rock-salt YP in Fm-3m by HSEsol -> calculated bandgap 0.00 eV; vs experiment: band gap = 1.0 eV
cubic Pd4In3GaSn4 in P-43m by r²SCAN -> calculated bandgap 0.00 eV
trigonal ScTlGeI6 in P312 by LDA -> calculated bandgap 1.84 eV
SbN2S2 in C2/m by HSE12s -> calculated bandgap 0.00 eV